Simulation summary

| compound | space group | system | functional | remark | result |
|---|---|---|---|---|---|
| zincite (ZnO) | - | S_O-Ag_Zn, lowest-energy configuration for each charge state | r2SCAN meta-GGA | not checked against measurements | relaxation volume ΔV_rel of the 0 charge state 17.2 Å3; slope of the defect formation energy versus biaxial strain in the (001) plane (tensile positive) for charge state 0 -241 meV/%; formation energy change per unit tensile strain under [100] uniaxial stress, defect charge 0 -63 meV/% |
| 3C-SiC | F-43m | Li on C's site, charge +1, 2 unpaired electrons, Li relaxed off the site, like an interstitial beside a vacancy, no free-carrier scattering, 1e20 defects/cm³, 300 K, relaxation-time approximation | HSE06 (partly with r2SCAN force constants) + T-matrix and Boltzmann transport | the same calculation in r2SCAN missed its lab check on dopants that give free carriers; the defect's scattering is probably a little low; leaves out scattering by the defect's spin or reorientation; may not be converged in the phonon mesh; from a small supercell, whose images affect the defect strongly; rough, as a distortion around the defect is nearly unstable | phonon frequency f_50 at 50% of the accumulated κ_ph 8.7 THz; mean free path below which phonons carry 50% of the heat 34 nm |
| polar orthorhombic (Pca21) Hf0.5Zr0.5O2 with Sn on 6.25% of the cation sites | - | (001) film at 0% biaxial strain, one quasi-random Hf15Zr15Sn2O64 cell, uniform polarization reversal with the polar and spacer layers swapping roles | DFT (PBEsol) | not checked against measurements | transition-state energy for polarization switching, relative to the initial polar state 57.0 meV per formula unit; ΔE between final and initial polarization states, E_final − E_initial, with dopants kept on their original sites 0.1 meV per formula unit; ferroelectric polarization P_s along c, half of the total reversal 2P_s 52.6 μC cm⁻² |
| O-deficient site (V_O) with added F close to the a-Al₂O₃/a-SiO₂ interface | - | within non-crystalline SiO₂, 0.5 Å from interface no. 1 | r2SCAN meta-GGA | one site in one model; shallow levels aren't counted; includes a wider rearrangement of the stack | equilibrium charge state for E_F = E_VBM of a-Al₂O₃ 1 e; stable charge state at the CBM of amorphous Al₂O₃ -1 e |
| gas-phase addition MoO2Br2 + SiH3N(CH3)2 → MoO(N(CH3)2)(SiH3O)Br2 | - | - | ωB97X-D3(BJ) | - | atomic charge of Mo in the first reactant from Hirshfeld population analysis 0.83 e; d(Si–N) of the reacting bond in the second reactant 1.72 Å; Mayer bond index for the Si-N bond that reacts in the second reactant 1.11; Hirshfeld charge of the silicon atom in the second reactant 0.34 e |
| cubic MgO | Fm3̄m | Ti_Mg-B_Mg, lowest-energy configuration for each charge state | r2SCAN meta-GGA | not checked against measurements | relaxation volume for q = +3, E_F at the VBM 7.1 Å3; relaxation volume in charge state +3 with the Fermi level at the conduction band minimum 36.5 Å3; lowest (most negative or least positive) strain derivative of the formation energy among defect orientations, (001) biaxial tension, charge state +3, Fermi level at the valence band maximum -113 meV/%; largest (most positive) strain derivative of the formation energy among defect orientations, (001) biaxial tension, charge state +3, Fermi level at the valence band maximum -81 meV/%; lowest slope of formation energy vs. tensile strain among defect orientations, uniaxial stress along [110], charge +3, Fermi level at the valence band maximum -75 meV/%; max. dE_f/dε over orientations (uniaxial stress ∥ [110], tensile ε > 0, q = +3, E_F = E_VBM) -9 meV/% |
| cubic CoSi | P2₁3 | B20 structure, relaxed tension in the [100] direction | r2SCAN meta-GGA | - | lateral strain ε_lat parallel to [010] at 30% axial extension -3.9 % |
| gaseous CF3OCH3 | - | name: methyl trifluoromethyl ether | G0W0@ωB97X-D3(BJ)//ωB97X-D3(BJ) | not checked against measurements | binding energy of the occupied level numbered 15 from the HOMO, degenerate sets counted once 41.5 eV |
| interstitial Ru in amorphous CaMgSi₂O₆ | - | net charge +2, Fermi energy at midgap, cell average over ground-state sites | DD-PBE0 on r2SCAN geometries | not checked against measurements; a learned potential made the glass | insertion energy relative to an isolated Ru atom -3.46 eV |
| gaseous MgCp(SiH3) | - | name: (cyclopentadienyl)(silyl)magnesium | binary-encounter-Bethe (BEB) theory on Hartree-Fock orbitals with an ωB97M-V threshold | not checked against measurements | peak position of the electron-impact ionization cross section 64 eV |
| bixbyite In2O3 | Ia-3 | interstitial Ni, charge +4, no free-carrier scattering, 1e20 defects/cm³ | HSE06 (partly with r2SCAN force constants) + T-matrix and Boltzmann transport | the same calculation in r2SCAN missed its lab check on dopants that give free carriers; the defect's scattering is probably a little low | lattice thermal conductivity κ_L at 300 K for a boundary mean free path of 20 nm 2.76 W/m-K; lattice thermal conductivity κ_L at 300 K for a boundary mean free path of 100 nm 3.87 W/m-K; lattice thermal conductivity κ_L at 300 K for a boundary mean free path of 1000 nm 5.95 W/m-K |
| amorphous In-Ga-Zn oxide (In:Ga:Zn = 5:1:6) | - | O atom (neighbours Zn at 1.88 Å (which has 3 O), In at 2.04 Å (3 O), In at 2.15 Å (6 O); 2.84 Å from the defect) at an O vacancy holding one H (charge 0; as H on metal; the missing O was bonded to 1 In, 1 Ga and 1 Zn; nearest metals Ga at 2.0 Å, In at 2.1 Å, Zn at 2.5 Å, Zn at 3.3 Å and Zn at 3.7 Å) | r2SCAN meta-GGA | not checked against measurements; a learned potential made the glass; it may ionize in a larger cell; this form is never the stable one in HSE06 | oxygen-17 isotropic hyperfine coupling (HFC) -22.2 MHz; principal value of A(¹⁷O) with the smallest magnitude -11.1 MHz; principal ¹⁷O HFCC (middle in magnitude) -11.6 MHz; ¹⁷O hyperfine tensor eigenvalue of greatest magnitude -43.8 MHz |
| sinoite (Si₂N₂O) | - | Cr_Si defect, total spin moment of 3 μB in the -1 charge state and 4 μB in the -2 charge state | r2SCAN meta-GGA | - | generalized coordinate change ΔQ, charge states -1/-2 1.76 amu^½ Å; largest atomic displacement between the -1 and -2 charge states 0.19 Å |
| F-43m GaP with [Si_P] = 1.5×10²¹ cm⁻³ (6.25% of P sites) | - | periodic dopants in charge state q = 0, undoped lattice parameters from r2SCAN, w/o SOC | LAK on r2SCAN geometries | not checked against measurements | calculated host E_g without dopants 2.241 eV |
| amorphous Ga-Zn oxide (Ga:Zn = 5:1) | - | Ga atom (neighbours O at 1.87, 1.88, 1.91, 1.92 and 2.03 Å; nearest metal Ga at 2.81 Å), defect-free, quenched sample 4 | LAK ΔSCF on r2SCAN geometries | not checked against measurements; a learned potential made the glass | Ga 2p core-level shift (CLS) from the mean Ga binding energy in the pristine film -0.26 eV |
| adsorbate-free Ru(0001) | - | band of the rock of CH3 bonded to N (mixed with the antisymmetric N-C stretch of CH3 bonded to N; the 3rd highest in wavenumber of 4 such; one mode per cell) at the reacting site after the step Ta(NMe2)5 → Ta(NMe2)4* + NMe2*, cell area 1.0 nm² | DFT (PBEsol) | not checked against measurements; another conformer than in r2SCAN+rVV10; the product may have lower forms | I_IR per cell (E ⊥ surface) 0.0 km/mol |